Crystal & Space group & Method & Lowest zone-center optical phonon frequency (negative if imaginary) [cm⁻¹] \\
\hline
tetragonal Ba$_2$CdH$_6$ & No. 139 & SevenNet-l3i5 (machine-learned potential) & -72.86 \\
tetragonal RbMgAuTe$_2$ & No. 119 & r2SCAN meta-GGA & -27.89 \\
tetragonal TaPd$_6$Zn & No. 123 & HSE06 hybrid DFT & 99.82 \\
tetragonal NbRu$_5$RhAl$_5$ & No. 119 & SevenNet-l3i5 (machine-learned potential) & 87.63 \\
monoclinic ordered Rb$_2$Cd$_{0.5}$Zn$_{0.5}$Sn & No. 12 & r2SCAN meta-GGA & 39.86 \\
tetragonal ZrNb$_2$Mn & No. 123 & vdW-DF2 & 100.2 \\
K3NaAu2Sb2 & Pm & GGA-PBEsol & 40.58 \\
orthorhombic Ti$_5$Ga & No. 65 & HSE06 hybrid DFT & 154.9 \\
hexagonal TiAgAl & No. 194 & optB88-vdW & 81.07 \\
monoclinic NiTlTe & No. 12 & GGA-PBEsol & 50.45 \\
tetragonal SrAlBi$_2$ & No. 123 & HSE06 hybrid DFT & -95.72 \\
rhombohedral ordered Zn$_{0.5}$Hg$_{0.5}$S$_{0.25}$Se$_{0.75}$ & No. 160 & GGA-PBEsol & 19.22 \\